Relaxed structures from a DFT study of Re on Al's site in Al2O3 (R-3c)

They can include metastable forms, forms that only their symmetry keeps from distorting, and reference structures, such as a clean host or a free molecule. Many lattices were held, and may come from another functional. Learned potentials proposed many of the starting structures, and made any amorphous part.

A supercell with the defect (75 Al, 114 O and 1 Re atoms, charge +4), relaxed in r2SCAN:
190
Lattice="4.7596 10.9917 -4.3321 7.1393 -9.6178 -4.3321 -11.8989 -1.374 -4.3321" pbc="T T T"
Al 0.005 -0.004 -11.079
Al -0.003 -2.749 -10.59
Al -2.38 1.374 -10.598
Al 2.387 1.379 -10.579
O -0.727 -1.257 -9.754
O 4.027 -1.259 -9.756
O 4.046 1.267 -9.755
O -0.927 4.12 -9.754
O -3.102 -5.392 -9.742
O -0.92 -4.122 -9.744
O -3.109 -2.867 -9.748
O 1.643 -2.855 -9.749
O -3.296 0.004 -9.742
O 1.459 0.005 -9.749
O 6.204 -0.037 -9.733
O -0.736 1.266 -9.741
O -3.108 2.852 -9.742
O 1.658 2.863 -9.748
O -3.114 5.383 -9.749
Al -4.75 -5.493 -8.902
Al 0.003 -5.482 -8.9
Al -2.379 -1.39 -8.947
Al 2.386 -1.37 -8.922
Al 7.123 -1.407 -8.879
Al -4.774 2.755 -8.947
Al 0.014 2.757 -8.947
Al 4.752 2.754 -8.901
Al -2.386 6.873 -8.922
Al -4.748 -8.239 -8.377
Al -2.376 -4.131 -8.424
Al 2.355 -4.096 -8.433
Al -4.782 -0.025 -8.447
Al 0.033 -0.007 -8.447
Al 4.757 -0.002 -8.417
Al 9.518 -0.012 -8.376
Al 2.386 4.13 -8.424
Al -2.39 4.154 -8.447
Al -4.756 8.242 -8.416
O -3.836 -9.619 -7.582
O -6.412 -8.358 -7.594
O -1.642 -8.35 -7.575
O -4.027 -6.756 -7.58
O 0.751 -6.746 -7.57
O -6.217 -5.502 -7.594
O -1.448 -5.495 -7.576
O 3.349 -5.499 -7.596
O 5.498 -4.275 -7.562
O -4.026 -4.235 -7.584
O 0.738 -4.235 -7.571
O -6.415 -2.638 -7.594
O -1.635 -2.639 -7.582
O 3.117 -2.644 -7.584
O 7.868 -2.647 -7.574
O -3.827 -1.37 -7.572
O 0.926 -1.372 -7.578
O 5.684 -1.382 -7.581
O 10.442 -1.378 -7.579
O -6.411 -0.115 -7.578
O -1.632 -0.127 -7.582
O 3.112 -0.115 -7.594
O 7.867 -0.111 -7.582
O -4.053 1.477 -7.581
O 0.72 1.492 -7.572
O 5.493 1.489 -7.594
O 10.246 1.489 -7.594
O -6.227 2.735 -7.582
O 8.065 2.747 -7.595
O -1.454 2.771 -7.58
O 3.3 2.753 -7.584
O -4.032 4 -7.572
O 0.722 4.026 -7.582
O 5.485 4.012 -7.579
O -6.414 5.604 -7.585
O -1.654 5.609 -7.577
O 3.103 5.615 -7.576
O -3.836 6.874 -7.594
O 0.919 6.878 -7.571
O -6.416 8.135 -7.594
O -1.648 8.143 -7.585
O -4.024 9.735 -7.58
Al -2.38 1.374 -7.035
Al -4.772 -2.767 -6.76
Al 2.402 1.372 -6.76
Al -4.769 5.516 -6.76
Al -7.139 -6.864 -6.747
Al -2.377 -6.865 -6.735
Al 2.333 -6.755 -6.658
Al 0.024 -2.751 -6.745
Al 9.522 -2.753 -6.735
Al 4.764 -2.725 -6.731
Al -7.154 1.355 -6.745
Al 7.134 1.372 -6.747
Al -0.009 5.518 -6.745
Al 4.754 5.496 -6.735
Al -2.402 9.609 -6.731
Al -4.757 -5.498 -6.258
Al -2.365 -1.453 -6.313
Al -7.164 -1.389 -6.284
Al 2.405 -1.388 -6.284
Al -4.835 2.774 -6.313
Al 0.06 2.8 -6.313
Al 4.76 2.751 -6.258
Al -2.38 6.898 -6.284
Al 2.314 -9.67 -6.164
Al -0.031 -5.476 -6.244
Al 4.747 -5.413 -6.164
Al 7.14 -1.382 -6.247
Al -9.486 2.765 -6.244
Al 2.378 6.833 -6.244
Al 7.132 6.873 -6.247
O 4.007 -9.716 -5.453
O 6.411 -8.159 -5.453
O 3.861 -6.856 -5.453
O 1.673 -8.115 -5.43
O -0.918 -6.86 -5.41
O -3.11 -5.605 -5.412
O 1.642 -5.579 -5.399
O 6.414 -5.635 -5.429
O -5.489 -4.02 -5.418
O -0.741 -3.983 -5.408
O 4.006 -3.98 -5.4
O -8.063 -2.752 -5.423
O 6.214 -2.763 -5.423
O -3.31 -2.738 -5.408
O 1.438 -2.719 -5.404
O -10.209 -1.479 -5.4
O -5.519 -1.53 -5.438
O 4.035 -1.484 -5.424
O -0.759 -1.439 -5.383
O -7.834 0.114 -5.404
O -3.159 0.107 -5.421
O 1.704 0.107 -5.439
O 6.414 0.107 -5.417
O -0.893 1.333 -5.42
O -10.412 1.367 -5.399
O -5.626 1.376 -5.383
O 3.846 1.379 -5.418
O -7.839 2.634 -5.408
O 1.646 2.625 -5.408
O 6.414 2.633 -5.422
O -3.087 2.682 -5.42
O -5.476 4.235 -5.408
O -0.754 4.185 -5.382
O 4.029 4.231 -5.412
O -3.325 5.544 -5.438
O 1.441 5.472 -5.408
O 6.211 5.499 -5.416
O -0.744 6.728 -5.404
O 4.021 6.757 -5.41
O 1.632 8.334 -5.398
O 6.399 8.366 -5.423
O 3.812 9.628 -5.429
Al 4.76 -8.244 -4.564
Al -2.393 -4.127 -4.568
Al -4.911 -0.107 -4.6
Al 0.168 -0.078 -4.6
Al 4.759 -0.007 -4.59
Al 2.39 4.113 -4.568
Al -2.396 4.306 -4.6
Al 4.758 8.234 -4.569
Al 2.359 -4.091 -4.546
Al -9.482 0.003 -4.547
Re -2.38 1.374 -4.179
Al -4.769 -2.783 -4.101
Al -0.027 -2.771 -4.074
Al 4.759 -2.745 -4.084
Al -7.145 1.409 -4.074
Al 2.415 1.383 -4.101
Al 0.033 5.484 -4.074
Al 4.749 5.497 -4.092
Al 2.37 -6.863 -4.045
O -4.051 -1.221 -3.264
O -1.591 0.016 -3.257
O 3.291 -0.003 -3.253
O 0.702 1.224 -3.265
O -3.95 1.368 -3.256
O -1.6 2.736 -3.256
O 3.109 -5.383 -3.249
O 0.913 -4.117 -3.242
O 3.1 -2.857 -3.248
O -1.673 -2.847 -3.238
O 0.689 -1.25 -3.23
O -6.186 0.028 -3.231
O 3.103 2.853 -3.239
O 0.922 4.097 -3.238
O 3.105 5.376 -3.244
Al 2.398 -1.389 -2.399
Al -2.456 -1.472 -2.325
Al 0.123 2.731 -2.326
Al 0.079 -0.03 -1.832
